When Sc5SbSe4 (C2/m, monoclinic) (spin-orbit: if heavy) is calculated with Eliashberg theory (on r2SCAN's linear response, with PBEsol's spin-orbit correction), the coherence length without defects in r2SCAN, with any correction for spin-orbit coupling is 113 nm, the spread of the superconducting gap over the Fermi surface in r2SCAN, with any correction for spin-orbit coupling is 53 % and the product of λ and the phonons' mean square energy in r2SCAN, with any correction for spin-orbit coupling is 178 meV².
We ran Eliashberg theory (on r2SCAN's linear response, with PBEsol's spin-orbit correction) on CaAu2Zn3 (P6/mmm) and found that its coherence length without defects in r2SCAN, with any correction for spin-orbit coupling is 340 nm, its product of λ and the phonons' mean square energy in r2SCAN, with any correction for spin-orbit coupling is 81 meV² and its logarithmic mean energy of the phonons that couple in r2SCAN, with any correction for spin-orbit coupling is 9.3 meV.